Simulation summary

[hybrid DFT (HSE06)] orthorhombic CdBr2·H2O (Pnma): theoretical VBM–CBM gap = 4.01 eV
[DFT-PBEsol] tetragonal TiIr (P4/mmm): formation energy from the elements = -0.84 eV per atom
[DFT (r2SCAN)] Na2Si2O5 (Pna21): r2SCAN Boltzmann-transport lattice thermal conductivity κl along the best-conducting direction at 300 K = 4.58 W/(m K), thermal-conductivity-weighted median phonon mean free path at 300 K from r2SCAN BTE calculations = 13.6 nm, r2SCAN-BTE orientationally averaged lattice thermal conductivity at 300 K in the isotopically pure limit = 3.14 W/(m K), four-phonon contribution to the total scattering rate of heat-carrying phonons at 300 K (BTE, r2SCAN) = 13 %
[DFT (r2SCAN)] hexagonal KBeSb (P-6m2): volumetric mass density = 3.39 g/cc, crystal binding energy relative to isolated atoms = 2.76 eV per atom
[DFT (r2SCAN)] trigonal KPd3Bi4 (P-3m1): volumetric mass density = 9.15 g/cc, crystal binding energy relative to isolated atoms = 3.10 eV per atom, total DOS at the Fermi energy = 0.441 per eV per atom
[derived from r2SCAN+U and from harmonic phonons (PBEsol)] LiNbO3-type LiUO3: harmonic volumetric specific heat at 298 K calculated with PBEsol = 2.64 MJ/(m³·K)
[r2SCAN+D4 with independent particles and HSE06's gap] GaTeCl (Pca21): Abbe number = 11.5
[r2SCAN+rVV10] KNaP2O6 (P1): static dielectric constant κ = 6.4
[DFT-PBEsol] rhombohedral SrCaP (R3m): V/N = 36.9 Å³/atom
[DFT (r2SCAN)] monoclinic Zr5Os (C2/m): V/N = 21.2 Å³/atom
[r2SCAN+rVV10] orthorhombic Li2La2Ge3 (Cmcm), wavelength: 633, thickness: 10: C*ab = 2, integrated solar absorptance A_sol of an optically flat surface = 54 %, light transmittance τv for a 10-nm-thick layer = 25 %, hyperbolic bandwidth = 0.00 eV
[hybrid DFT (HSE06)] tetragonal Cs2CuHCl6 (P42/mnm): theoretical minimum direct energy gap = 1.92 eV